Q: What does DFT-PBE give for L11 NiCu (R-3m)?
A: The net moment is 0.03 μB per atom.

Q: What does DFT-PBE give for Cs2Zn3N2Se (P6/mmm)?
A: The energy of formation is -0.18 eV per atom.

Q: What does rev-vdW-DF2 give for W3HfSe6Te2 (P-6m2, hexagonal)?
A: The density is 8.911 g/cm³, the mean distance to the nearest neighbour is 2.614 Å, the lattice constant a is 3.446 Å, the lattice constant c is 26.44 Å and the mean distance from the Hf site to its 6 nearest neighbours is 2.642 Å.

Task: estimate the rev-vdW-DF2 result for TiMo3Te8 (P-6m2, hexagonal).
Answer: theoretical band gap 0.00 eV

Q: What does rev-vdW-DF2 give for ordered Si3.5Ge0.5C3 (R3m, rhombohedral) (pressurized to 6 GPa)?
A: The density of states within about 0.4 eV of the Fermi level is 0.122 states/eV per atom.

Task: estimate the DFT-PBE result for BiSbTe3 (Cc, monoclinic).
Answer: lattice constant a 11.64 Å, lattice constant b 8.220 Å, lattice constant c 7.833 Å, density 6.634 g/cm³, mean distance to the nearest neighbour 2.939 Å and β of the conventional cell 107.5 °

Task: estimate the DFT (LDA) result for a 2D sheet of Hg3AsSe4I (in-plane εxx = εyy = +2%).
Answer: energy relative to the unstrained cell 4.241 meV/atom and mean in-plane stress, positive in tension 0.585 N/m

Q: What does DFT (LDA) give for ordered Si0.5Ge2.5C (P3m1, trigonal)?
A: The theoretical band gap is 0.00 eV.